Compound & Symmetry & System & Method & Remark & Work function [eV] \\
\hline
La$_6$BiSe$_5$(010) surface & C2/m, No. 12 & 6.5 Å thick film & r2SCAN & - & 2.2 \\
Cu$_2$NiO$_3$(010) surface & Pmmn, No. 59 & 9.3 Å thick film & PBEsol & not the ground state & 4.8 \\
BaSrPtSi & - & slab cut parallel to the (11$\bar{2}$0) plane, approximately 11 Å thick, indexed in the ordered unit cell, with La on the outermost Ba sites & HISS+SOC & - & 3.0 \\
LaIrGe & - & slab cut parallel to the (001) plane, approximately 10 Å thick, indexed in the unit cell of the ordered structure & MS1 & - & 3.5 \\
AuAl(100) surface & Pnma, No. 62 & 9.3 Å thick film & rVV10 & - & 4.4 \\
Sr$_3$IrN$_3$(0001) surface & P6$_3$/m, No. 176 & 5.2 Å thick film & SG4 & - & 2.5 \\
Hf2TaS3Te3 & Cm & sheet, 2 layers & HSE06+D3(BJ) & doubtful & 4.7 \\
LaAg2Zn & R-3m & (11-20) surface, 6.9 Å film & r2SCAN+SOC & - & 3.5 \\
LaYBi(100) surface & P4/nmm, No. 129 & 9.2 Å thick film & r2SCAN+SOC & - & 3.1 \\
IrRh2Pt & R-3m & (11-20) surface, 5.4 Å film & r2SCAN & - & 5.0 \\
Fe6CoPd5 & Immm & (001) surface, 11.2 Å film & r2SCAN & - & 4.5 \\
Sr$_2$P(11$\bar{2}$0) surface & R$\bar{3}$m, No. 166 & 6.7 Å thick film & vdW-DF & - & 1.8 \\